Simulation summary

According to DFT-r2SCAN, orthorhombic NiSi (Pnma) (MnP-type, b < a < c, equibiaxial tensile strain in the (100) plane, relaxed along the plane normal) (remark: not well converged with the k-mesh, so an early peak may not be real) has an average in-plane true stress at 0.8% biaxial strain of 2.28 GPa, an average in-plane true stress at 2% biaxial strain of 5.09 GPa, an average in-plane true stress at 4% biaxial strain of 9.43 GPa, an average in-plane true stress at 5% biaxial strain of 11.5 GPa, an average in-plane true stress at 6% biaxial strain of 12.4 GPa and an average in-plane true stress at 6.7% biaxial strain of 12.9 GPa.
At the DFT-PBEsol level, TaN (P-6m2) (WC-type structure, in biaxial tension in (11-20), equal strains in the plane, free along its normal) shows an average in-plane true stress at 12% biaxial strain of 54.3 GPa, an average in-plane true stress at 14% biaxial strain of 53.9 GPa and an average in-plane true stress at 16% biaxial strain of 28.6 GPa.
At the DFT-r2SCAN level, trigonal SiO2 (P3_121) (alpha-quartz lattice, isotropic in-plane tensile strain on (10-10), stress-free in the perpendicular direction) shows an average in-plane true stress at 14% biaxial strain of 23.2 GPa, an average in-plane true stress at 16% biaxial strain of 26.8 GPa, an average in-plane true stress at 18% biaxial strain of 30.0 GPa, an average in-plane true stress at 20% biaxial strain of 32.8 GPa, an average in-plane true stress at 22% biaxial strain of 35.4 GPa and an average in-plane true stress at 22.5% biaxial strain of 35.5 GPa.
According to DFT-PBEsol, monoclinic Ga2O3 (C2/m) (β-Ga2O3-type structure, b < c < a, β = 104°, equibiaxial tensile strain in the (010) plane, relaxed along the plane normal) has an average in-plane true stress at 0.8% biaxial strain of 2.68 GPa, an average in-plane true stress at 2% biaxial strain of 6.55 GPa, an average in-plane true stress at 4% biaxial strain of 12.4 GPa and an average in-plane true stress at 6% biaxial strain of 17.2 GPa.